First-principles data

ordered Ga<sub>0.75</sub>Al<sub>0.25</sub>P (#215), interstitial N atom, alloy with an ordered atomic arrangement; HSE06; closest nitrogen–phosphorus distance, charge state +2 1.64 angstrom; closest nitrogen–phosphorus distance, charge state +1 1.60 angstrom; closest nitrogen–phosphorus distance, charge state 0 1.64 angstrom; closest nitrogen–phosphorus distance, charge state -1 1.68 angstrom